Q: What does r²SCAN give for SnGeO3 [#148]?
A: The hole mass in the lightest direction is 0.40 mₑ, the hole mass in the heaviest direction is 0.80 mₑ, the holes' distance to the next band at their edge is 2.17 eV, the electrons' least distance to the next band, among the states near their edge is 0.85 eV and the holes' least distance to the next band, among the states near their edge is 1.99 eV.

Task: estimate the a calculation of effective masses (r2SCAN on HSE06's structure, without spin-orbit coupling) result for SnSr2GeO6 [#87].
Answer: hole mass in the lightest direction 1.00 mₑ, hole mass in the heaviest direction 2.66 mₑ, holes' distance to the next band at their edge 0.00 eV, least vertical distance from the electrons' band to the next, near its edge, in r2SCAN 4.02 eV and holes' least distance to the next band, among the states near their edge 0.00 eV

Task: estimate the a calculation of effective masses (r2SCAN on HSE06's structure, without spin-orbit coupling) result for defect chalcopyrite mercury thiogallate.
Answer: hole mass in the lightest direction 1.15 mₑ, hole mass in the heaviest direction 1.38 mₑ, holes' distance to the next band at their edge 0.00 eV, electrons' least distance to the next band, among the states near their edge 1.89 eV, holes' least distance to the next band, among the states near their edge 0.00 eV and mean mass of the heavier carrier in r2SCAN 1.30 mₑ

Q: What does a calculation of effective masses (r2SCAN on HSE06's structure, without spin-orbit coupling) give for AlTlO2 [#122]?
A: The hole mass in the lightest direction is 1.30 mₑ, the hole mass in the heaviest direction is 8.15 mₑ, the holes' distance to the next band at their edge is 0.50 eV, the electrons' least distance to the next band, among the states near their edge is 1.09 eV and the holes' least distance to the next band, among the states near their edge is 0.33 eV.